DFT results

crystal  system  method  remark  core-level Zr 3d5/2 binding-energy shift (relative to the substrate's own line) [eV]
hydroxylated monoclinic ZrO2(-111) surface (4.5 bridging OH/nm²)  surface Zr atom (bonded to 6 O, and to N of the adsorbate; 1.4 Å below the adsorbate-free surface's top heavy atom; one of 2 alike) beside intact adsorbed Ti(NMe2)4, adsorbed at an areal density of 0.75/nm²  PBEsol ΔSCF on r²SCAN+rVV10 geometries  its lab check passed, but had no case like this; a bond of the surface opens; less sure for a transition metal in a compound  -0.28